With r2SCAN+rVV10//rev-vdW-DF2, we obtain for the reaction 5 Ni2Al3(s) + Ni(Me-amd)2(g) → 11 NiAl(s) + 4 AlN(s) + 7/2 C(s) + 9/2 CH4(g) (Me-amd: N,N'-dimethylacetamidinate) (remark: this method missed its lab check, putting depositions too far uphill) a ΔE_rxn (electronic) of -16.04 eV, a ΔG_rxn (200 °C, each gas at 1 bar) of -18.08 eV, a ΔG_rxn (300 °C, each gas at 1 bar) of -18.42 eV and a ΔG_rxn (400 °C, each gas at 1 bar) of -18.74 eV.

With optB88-vdW//rev-vdW-DF2, we obtain for the reaction 2 Ni(CH2CHCH2)Cp(g) + 2 SiHCl3(g) → Ni2Si(s) + 2 CpH(g) + SiCl2(g) + 3 C2H2(g) + 4 HCl(g) (remark: this method missed its lab check, putting depositions too far uphill) a ΔE_rxn (electronic) of 8.79 eV, a ΔG_rxn (200 °C, each gas at 1 bar) of 3.93 eV, a ΔG_rxn (300 °C, each gas at 1 bar) of 3.03 eV and a ΔG_rxn (400 °C, each gas at 1 bar) of 2.14 eV.

Calculations on the reaction 1/2 [ScCl3]2(g) + 5/4 Si2H6(g) → ScSi(s) + 3/2 SiCl2(g) + 15/4 H2(g) with optB88-vdW//rev-vdW-DF2 (remark: this method missed its lab check, putting depositions too far uphill) yield a ΔE_rxn (electronic) of 3.19 eV, a ΔG_rxn (200 °C, each gas at 1 bar) of 1.10 eV, a ΔG_rxn (300 °C, each gas at 1 bar) of 0.71 eV and a ΔG_rxn (400 °C, each gas at 1 bar) of 0.32 eV.

Calculations on the reaction Mo(CH2CHCH2)Cp(CO)2(g) + 7 H2(g) → Mo(s) + CH2CCH2(g) + 2 CO(g) + 5 CH4(g) with r2SCAN+rVV10//rev-vdW-DF2 (remark: this method missed its lab check, putting depositions too far uphill) yield a ΔE_rxn (electronic) of -2.76 eV, a ΔG_rxn (200 °C, each gas at 1 bar) of -2.64 eV, a ΔG_rxn (300 °C, each gas at 1 bar) of -2.79 eV and a ΔG_rxn (400 °C, each gas at 1 bar) of -2.90 eV.

Calculations on the conversion of TiF4(g) + 6 SiH3Cl(g) into TiSi2(s) + SiF4(g) + 3 SiCl2(g) + 9 H2(g) with RPBE//rev-vdW-DF2 (remark: this method missed its lab check, putting depositions too far uphill) yield a ΔE_rxn (electronic) of 3.34 eV, a ΔG_rxn (200 °C, each gas at 1 bar) of -0.17 eV, a ΔG_rxn (300 °C, each gas at 1 bar) of -0.81 eV and a ΔG_rxn (400 °C, each gas at 1 bar) of -1.47 eV.

Calculations on the reaction Ni2Al3(s) + NiCp2(g) → 3 NiAl(s) + 15/2 C(s) + 5/2 CH4(g) with optB88-vdW//rev-vdW-DF2 (remark: this method missed its lab check, putting depositions too far uphill) yield a ΔE_rxn (electronic) of -6.35 eV, a ΔG_rxn (200 °C, each gas at 1 bar) of -7.07 eV, a ΔG_rxn (300 °C, each gas at 1 bar) of -7.21 eV and a ΔG_rxn (400 °C, each gas at 1 bar) of -7.33 eV.

Calculations on the reaction 2 NiCp(NO)(g) + 15/2 Al(CH3)2Cl(g) → Ni2Al3(s) + 2 AlCp(g) + 5/2 AlCl3(g) + 2 CO(g) + 3 H2(g) + N2(g) + 13 CH3(g) with r2SCAN+rVV10//rev-vdW-DF2 (remark: this method missed its lab check, putting depositions too far uphill) yield a ΔE_rxn (electronic) of 20.69 eV, a ΔG_rxn (200 °C, each gas at 1 bar) of 10.59 eV, a ΔG_rxn (300 °C, each gas at 1 bar) of 8.86 eV and a ΔG_rxn (400 °C, each gas at 1 bar) of 7.15 eV.

Calculations on the reaction ZrCl4(g) + 2 Si2H6(g) → ZrSi2(s) + 2 SiCl2(g) + 6 H2(g) with RPBE//rev-vdW-DF2 (remark: this method missed its lab check, putting depositions too far uphill) yield a ΔE_rxn (electronic) of 3.20 eV, a ΔG_rxn (200 °C, each gas at 1 bar) of 0.26 eV, a ΔG_rxn (300 °C, each gas at 1 bar) of -0.29 eV and a ΔG_rxn (400 °C, each gas at 1 bar) of -0.84 eV.

With optB88-vdW//rev-vdW-DF2, we obtain for the reaction NiCp(NO)(g) + 1/3 Si3H8(g) → NiSi(s) + 2/3 CpH(g) + 1/6 CH2CHCCH(g) + CO(g) + NH3(g) (remark: this method missed its lab check, putting depositions too far uphill) a ΔE_rxn (electronic) of -2.48 eV, a ΔG_rxn (200 °C, each gas at 1 bar) of -3.39 eV, a ΔG_rxn (300 °C, each gas at 1 bar) of -3.61 eV and a ΔG_rxn (400 °C, each gas at 1 bar) of -3.82 eV.

With rev-vdW-DF2, we obtain for the reaction Ru(Me-amd)2(CO)2(g) + AlH(CH3)2(g) → RuAl(s) + 3 C2H4(g) + 4 HCN(g) + 2 CO(g) + 9/2 H2(g) (Me-amd: N,N'-dimethylacetamidinate) (remark: this method missed its lab check, putting depositions too far uphill) a ΔE_rxn (electronic) of 9.21 eV, a ΔG_rxn (200 °C, each gas at 1 bar) of 0.36 eV, a ΔG_rxn (300 °C, each gas at 1 bar) of -1.20 eV and a ΔG_rxn (400 °C, each gas at 1 bar) of -2.75 eV.

Calculations on the reaction 3/2 [Cu(Me-amd)]2(g) + 3 [Al(CH3)2Cl]2(g) → Cu3Al(s) + 3 Al(Me-amd)Cl2(g) + 2 Al(CH3)3(g) + 6 CH3(g) (Me-amd: N,N'-dimethylacetamidinate) with r2SCAN+rVV10//rev-vdW-DF2 (remark: this method missed its lab check, putting depositions too far uphill) yield a ΔE_rxn (electronic) of 6.69 eV, a ΔG_rxn (200 °C, each gas at 1 bar) of 0.97 eV, a ΔG_rxn (300 °C, each gas at 1 bar) of -0.09 eV and a ΔG_rxn (400 °C, each gas at 1 bar) of -1.12 eV.

Calculations on the reaction ScCp2Cl(g) + 19/4 [AlH(CH3)2]2(g) → Al3Sc(s) + 2 AlCp(g) + 7/2 Al(CH3)3(g) + AlCl(g) + 1/2 H2(g) + 17/2 CH4(g) with optB88-vdW//rev-vdW-DF2 (remark: this method missed its lab check, putting depositions too far uphill) yield a ΔE_rxn (electronic) of 2.49 eV, a ΔG_rxn (200 °C, each gas at 1 bar) of -2.98 eV, a ΔG_rxn (300 °C, each gas at 1 bar) of -4.16 eV and a ΔG_rxn (400 °C, each gas at 1 bar) of -5.30 eV.

With optB88-vdW//rev-vdW-DF2, we obtain for the reaction TiN(s) + Ti(CH3CH(CH3)O)4(g) → 2 TiO2(s) + 5 C(s) + 1/2 N2(g) + 7 CH4(g) (remark: this method missed its lab check, putting depositions too far uphill) a ΔE_rxn (electronic) of -5.42 eV, a ΔG_rxn (200 °C, each gas at 1 bar) of -9.79 eV, a ΔG_rxn (300 °C, each gas at 1 bar) of -10.56 eV and a ΔG_rxn (400 °C, each gas at 1 bar) of -11.32 eV.

Calculations on deposition of solid W from gaseous W(C6H6)2 and HCOOH by W(C6H6)2 + 12 HCOOH → W + 24 CO + 18 H2, with all other species gaseous with optB88-vdW//rev-vdW-DF2 (remark: this method missed its lab check, putting depositions too far uphill) yield a ΔE_rxn (electronic) of 25.13 eV, a ΔG_rxn (200 °C, each gas at 1 bar) of 0.90 eV, a ΔG_rxn (300 °C, each gas at 1 bar) of -3.16 eV and a ΔG_rxn (400 °C, each gas at 1 bar) of -7.24 eV.

Calculations on the reaction Ru(Me-amd)2(CO)2(g) + 1/2 O2(g) → Ru(s) + 2 CH3NC(CH3)NCH2(g) + 2 CO(g) + H2O(g) (Me-amd: N,N'-dimethylacetamidinate) with r2SCAN+rVV10//rev-vdW-DF2 (remark: this method missed its lab check, putting depositions too far uphill) yield a ΔE_rxn (electronic) of 2.57 eV, a ΔG_rxn (200 °C, each gas at 1 bar) of -0.26 eV, a ΔG_rxn (300 °C, each gas at 1 bar) of -0.79 eV and a ΔG_rxn (400 °C, each gas at 1 bar) of -1.31 eV.

With RPBE//rev-vdW-DF2, we obtain for the reaction 3 HfSi(s) + Si3H8(g) → 3 HfSi2(s) + 4 H2(g) (remark: not checked against measurements) a ΔE_rxn (electronic) of -0.26 eV, a ΔG_rxn (200 °C, each gas at 1 bar) of -1.74 eV, a ΔG_rxn (300 °C, each gas at 1 bar) of -2.00 eV and a ΔG_rxn (400 °C, each gas at 1 bar) of -2.28 eV.

With optB88-vdW//rev-vdW-DF2, we obtain for the reaction Ni(dmap)2(g) → Ni(s) + 3 C(s) + CO2(g) + N2(g) + 6 CH4(g) (dmap: 1-dimethylamino-2-propoxide) (remark: this method missed its lab check, putting depositions too far uphill) a ΔE_rxn (electronic) of -3.25 eV, a ΔG_rxn (200 °C, each gas at 1 bar) of -8.90 eV, a ΔG_rxn (300 °C, each gas at 1 bar) of -9.94 eV and a ΔG_rxn (400 °C, each gas at 1 bar) of -10.97 eV.

Calculations on the reaction Ir(hfac)(CO)2(g) + 10 O3(g) + 5/2 H2(g) → Ir(s) + 7 CO2(g) + 10 O2(g) + 6 HF(g) (hfac: hexafluoroacetylacetonate) with optB88-vdW//rev-vdW-DF2 (remark: this method missed its lab check, putting depositions too far uphill) yield a ΔE_rxn (electronic) of -37.99 eV, a ΔG_rxn (200 °C, each gas at 1 bar) of -44.29 eV, a ΔG_rxn (300 °C, each gas at 1 bar) of -45.68 eV and a ΔG_rxn (400 °C, each gas at 1 bar) of -47.04 eV.

Calculations on the reaction MoBr4(g) + 6 SiH2I2(g) → MoSi2(s) + SiBr4(g) + 3 SiI4(g) + 6 H2(g) with rev-vdW-DF2 (remark: this method missed its lab check, putting depositions too far uphill) yield a ΔE_rxn (electronic) of -3.97 eV, a ΔG_rxn (200 °C, each gas at 1 bar) of -4.80 eV, a ΔG_rxn (300 °C, each gas at 1 bar) of -4.93 eV and a ΔG_rxn (400 °C, each gas at 1 bar) of -5.08 eV.

With optB88-vdW//rev-vdW-DF2, we obtain for the reaction Ti(N(CH3)2)3Cp(g) + 13 AlH(CH3)2(g) → Al3Ti(s) + Al(CH3)2Cp(g) + 9 Al(CH3)3(g) + 3 HCN(g) + 19/2 H2(g) (remark: this method missed its lab check, putting depositions too far uphill) a ΔE_rxn (electronic) of 0.94 eV, a ΔG_rxn (200 °C, each gas at 1 bar) of -4.42 eV, a ΔG_rxn (300 °C, each gas at 1 bar) of -5.38 eV and a ΔG_rxn (400 °C, each gas at 1 bar) of -6.35 eV.

With r2SCAN+rVV10//rev-vdW-DF2, we obtain for the reaction 2 MoOCl4(g) + 4 NH3(g) → Mo2N(s) + 3/2 N2(g) + 8 HCl(g) + 2 H2O(g) (remark: this method missed its lab check, putting depositions too far uphill) a ΔE_rxn (electronic) of 4.24 eV, a ΔG_rxn (200 °C, each gas at 1 bar) of -0.09 eV, a ΔG_rxn (300 °C, each gas at 1 bar) of -0.81 eV and a ΔG_rxn (400 °C, each gas at 1 bar) of -1.54 eV.

With RPBE//rev-vdW-DF2, we obtain for the reaction Co(iPr-dad)2(g) + 8 SiH2I2(g) → CoSi2(s) + 2 CH3CCH(g) + 3 C2H4(g) + 6 SiI2(g) + 4 HCN(g) + 10 H2(g) + 4 HI(g) (iPr-dad: 1,4-diisopropyl-1,4-diazabutadiene) (remark: this method missed its lab check, putting depositions too far uphill) a ΔE_rxn (electronic) of 18.77 eV, a ΔG_rxn (200 °C, each gas at 1 bar) of 2.69 eV, a ΔG_rxn (300 °C, each gas at 1 bar) of -0.20 eV and a ΔG_rxn (400 °C, each gas at 1 bar) of -3.10 eV.

Calculations on the reaction 3 MoH2Cp2(g) + 2 Si2Cl6(g) + 12 H2(g) → Mo3Si(s) + 3 SiCl4(g) + 15 C2H4(g) with optB88-vdW//rev-vdW-DF2 (remark: this method missed its lab check, putting depositions too far uphill) yield a ΔE_rxn (electronic) of -1.75 eV, a ΔG_rxn (200 °C, each gas at 1 bar) of -2.88 eV, a ΔG_rxn (300 °C, each gas at 1 bar) of -3.50 eV and a ΔG_rxn (400 °C, each gas at 1 bar) of -4.06 eV.

Calculations on HfSi(s) formation via HfBr4(g) + 3 SiH3CH3(g) → HfSi(s) + 2 SiBr2(g) + 3 H2(g) + 3 CH4(g) with RPBE//rev-vdW-DF2 (remark: this method missed its lab check, putting depositions too far uphill) yield a ΔE_rxn (electronic) of 2.70 eV, a ΔG_rxn (200 °C, each gas at 1 bar) of 0.47 eV, a ΔG_rxn (300 °C, each gas at 1 bar) of 0.02 eV and a ΔG_rxn (400 °C, each gas at 1 bar) of -0.44 eV.